Relaxed structures from a DFT study of the gas-phase abstraction Cu(iPr-amd) + O → Cu(CH3CH(CH3)NC(CH2)NCH(CH3)CH3) + OH; iPr-amd: N,N'-diisopropylacetamidinate

They can include metastable forms and fragments. Learned potentials proposed many of the starting structures.

The products' complex (8 C, 1 Cu, 17 H, 2 N and 1 O atoms, triplet), relaxed in ωB97X-D3(BJ):
29
pbc="F F F"
Cu -0.094 0.015 1.693
C -0.574 -0.272 -2.072
H -0.258 -1.17 -2.604
H 1.293 0.543 3.562
H -0.924 0.583 -2.652
C -0.562 -0.228 -0.633
N -0.164 -1.223 0.169
C 0.57 -2.398 -0.263
H 0.116 -2.786 -1.194
C 2.041 -2.062 -0.535
H 2.134 -1.298 -1.323
H 2.603 -2.956 -0.85
H 2.509 -1.666 0.381
C 0.433 -3.474 0.813
H -0.626 -3.721 0.98
H 0.97 -4.392 0.528
H 0.849 -3.108 1.766
N -0.939 0.818 0.113
C -1.159 2.162 -0.388
H -1.742 2.106 -1.327
C -1.99 2.93 0.637
H -2.19 3.959 0.297
H -1.45 2.98 1.597
H -2.95 2.424 0.816
C 0.17 2.87 -0.677
H 0.005 3.895 -1.046
H 0.77 2.928 0.246
H 0.757 2.321 -1.43
O 0.402 0.22 3.396

The reactants' complex (8 C, 1 Cu, 17 H, 2 N and 1 O atoms, triplet), relaxed in ωB97X-D3(BJ):
29
pbc="F F F"
Cu 1.47 -0.281 1.226
C -1.424 0.3 -1.309
H -1.391 1.297 -1.766
H -2.359 0.211 -0.734
H -1.45 -0.455 -2.108
C -0.245 0.067 -0.404
N 0.615 0.997 -0.005
C 0.457 2.434 -0.135
H 0.093 2.666 -1.154
C -0.553 2.978 0.879
H -1.545 2.52 0.738
H -0.663 4.071 0.787
H -0.216 2.75 1.904
C 1.828 3.086 0.035
H 2.535 2.702 -0.715
H 1.763 4.18 -0.069
H 2.234 2.854 1.033
N 0.07 -1.105 0.125
C -0.612 -2.364 -0.115
H -1.669 -2.166 -0.374
C 0.039 -3.12 -1.276
H 0.014 -2.524 -2.202
H -0.473 -4.077 -1.467
H 1.095 -3.331 -1.041
C -0.589 -3.188 1.171
H -1.085 -2.646 1.991
H -1.097 -4.155 1.033
H 0.453 -3.385 1.474
O 2.706 -0.317 2.479
